Li5AsTe [R-3m] by r²SCAN+rVV10 -> total magnetic moment per atom 0.0 μ_B/atom